Q: What does r²SCAN give for GaAuI₄ (space group I-4)?
A: The wavenumber of the lowest-lying optical phonon at the Brillouin zone centre (negative if imaginary) is 17.09 1/cm.

Q: What does GGA-PBEsol give for LaFrO₂ (space group P6₃/mmc) (on the lattice of FrYO2)?
A: The total (electronic + ionic) dielectric constant is 17.